Compound & Symmetry & Case & Theory & Distance from H to its nearest atom (in the bulk, charge +2) [Å] & Löwdin charge of H (in the bulk, charge +2) [e] \\
\hline
GaN & P63mc & H on N's site at the threading edge (a-type) dislocation, Burgers vector 1/3⟨11-20⟩, line along [0001], glide plane (1-100), core structure: 8 ring, one defect per 10.4 Å of line & r²SCAN & 2.09 & -0.15 \\